When IrPd in P4/mmm is calculated with N12, the elastic stiffness c13 is 211.9 GPa, the elastic stiffness c33 is 355.4 GPa, the elastic stiffness c44 is 152.1 GPa, the Drude plasma energy ħω_p averaged over directions is 7.545 eV, the ab-plane unscreened plasma frequency is 7.701 eV and the free-carrier plasma energy in the c direction is 7.222 eV.
When PtRh2 in I4/mmm is calculated with PBEsol, the elastic stiffness c13 is 219.4 GPa, the elastic stiffness c33 is 433.9 GPa, the elastic stiffness c44 is 171.1 GPa, the Drude plasma energy ħω_p averaged over directions is 8.655 eV, the ab-plane unscreened plasma frequency is 8.860 eV and the free-carrier plasma energy in the c direction is 8.229 eV.
When AlAgSc in P-6m2, no. 187 is calculated with PBEsol, the elastic stiffness c13 is 55.28 GPa, the elastic stiffness c33 is 118.8 GPa, the elastic stiffness c44 is 48.63 GPa, the Drude plasma energy ħω_p averaged over directions is 5.036 eV, the ab-plane unscreened plasma frequency is 4.151 eV and the free-carrier plasma energy in the c direction is 6.452 eV.
When Al2PtBa in R3m, no. 160 is calculated with PBEsol, the elastic stiffness c13 is 28.11 GPa, the elastic stiffness c33 is 80.89 GPa, the elastic stiffness c44 is 14.63 GPa, the Drude plasma energy ħω_p averaged over directions is 3.805 eV, the ab-plane unscreened plasma frequency is 4.139 eV and the free-carrier plasma energy in the c direction is 3.029 eV.
When RhFeSi2 in P4/mmm, no. 123 is calculated with HSE06, the elastic stiffness c13 is 158.2 GPa, the elastic stiffness c33 is 301.4 GPa, the elastic stiffness c44 is 30.46 GPa, the maximum spin magnetic moment on a single atom is 1.829 μB, the Poisson's ratio (Voigt–Reuss–Hill average) is 0.407 and the vL (polycrystal) is 5.865 km/s.
When SnZnTeO6 in P312, no. 149 is calculated with PBEsol, the elastic stiffness c13 is 70.22 GPa, the elastic stiffness c33 is 156.0 GPa, the elastic stiffness c44 is 33.33 GPa, the Poisson's ratio (Voigt–Reuss–Hill average) is 0.339, the vL (polycrystal) is 5.515 km/s and the polycrystalline shear wave velocity is 2.724 km/s.
When InHgTlCl6 in P312, no. 149 is calculated with PBEsol, the elastic stiffness c13 is 14.30 GPa, the elastic stiffness c33 is 17.10 GPa, the elastic stiffness c44 is 7.59 GPa, the Poisson's ratio (Voigt–Reuss–Hill average) is 0.365, the vL (polycrystal) is 2.438 km/s and the polycrystalline shear wave velocity is 1.123 km/s.
When Zn2Cd2Be3Se7 in R3m, no. 160 is calculated with PBEsol, the elastic stiffness c13 is 40.42 GPa, the elastic stiffness c33 is 136.5 GPa, the elastic stiffness c44 is 24.79 GPa, the Poisson's ratio (Voigt–Reuss–Hill average) is 0.306, the vL (polycrystal) is 4.421 km/s and the polycrystalline shear wave velocity is 2.337 km/s.
When Cs4Li4Te3Se in I4mm is calculated with PBEsol, the elastic stiffness c13 is 11.14 GPa, the elastic stiffness c33 is 26.15 GPa, the elastic stiffness c44 is 7.18 GPa, the Poisson's ratio (Voigt–Reuss–Hill average) is 0.252, the vL (polycrystal) is 2.659 km/s and the polycrystalline shear wave velocity is 1.531 km/s.
When ScSI in R-3m is calculated with optB88-vdW, the elastic stiffness c13 is 19.10 GPa, the elastic stiffness c33 is 38.21 GPa, the elastic stiffness c44 is 11.08 GPa and the Poisson's ratio (Voigt–Reuss–Hill average) is 0.341.
We ran HISS on ordered Ba0.5Sr0.5SO3 in R-3, no. 148 and found that its elastic stiffness c13 is 44.37 GPa, its elastic stiffness c33 is 48.15 GPa, its elastic stiffness c44 is 19.21 GPa, its Poisson's ratio (Voigt–Reuss–Hill average) is 0.360, its vL (polycrystal) is 4.312 km/s and its polycrystalline shear wave velocity is 2.018 km/s.
We ran SOGGA on Ca2NaPO in P4/mmm, no. 123 and found that its elastic stiffness c13 is 18.56 GPa, its elastic stiffness c33 is 147.2 GPa, its elastic stiffness c44 is 40.19 GPa, its Poisson's ratio (Voigt–Reuss–Hill average) is 0.193, its vL (polycrystal) is 7.044 km/s and its polycrystalline shear wave velocity is 4.344 km/s.